Computed values

interstitial B at the Si-terminated CoSi2(111)/Ru(0001) coincidence interface, 1 solute per 0.86 nm², 7:13 surface unit cell match, twist angle 5.2°, Ru strain 2% and 2%
functional: DFT-r2SCAN
remark: not checked against measurements; an idealized interface, with no sites tried inside the Ru; it's nearly two separate defects in one place; on the faces it's nearly two separate defects; the conductor would break within itself first
free-surface segregation energy from its most stable form, which pushes one Co off its site into an interstice, in bulk CoSi2 (negative if bound) (solute on the Ru fracture surface): -1.23 eV